Calculated properties

With a collision-limit estimate on ωB97M(2)//PBE0-D3(BJ), we obtain for the gas-phase reaction SbMe2(NMe2) → SbMe2 + NMe2 (remark: not checked against measurements) an upper bound on log10(k∞/s⁻¹) at 200 °C of -6.1, an upper bound on log10(k∞/s⁻¹) at 300 °C of -1.7 and an upper bound on log10(k∞/s⁻¹) at 400 °C of 1.3.